Calculated properties

With a mean-field microkinetic model on RPBE//rev-vdW-DF2 (worse than guessing on published processes), we obtain for Cu thermal ALD on Cu(111) with alternating [Cu(iPr-amd)]2 and H2 pulses, [Cu(iPr-amd)]2 first (doses: 10 Pa for 2 s then 100 Pa for 10 s, with 5 s purges, iPr-amd: N,N'-diisopropylacetamidinate) (remark: this model missed its lab check; the precursor already loosens a ligand as it lands; the model has no sink for the precursor's carbon, so any that stays limits growth; no growth of Cu; that may be false, as this functional puts deposition too far uphill) a net growth per cycle (GPC) of Cu at 100 °C of 0.00 atoms/nm², a net growth per cycle (GPC) of Cu at 200 °C of 0.00 atoms/nm², a net growth per cycle (GPC) of Cu at 300 °C of 0.00 atoms/nm² and a net growth per cycle (GPC) of Cu at 400 °C of 0.00 atoms/nm².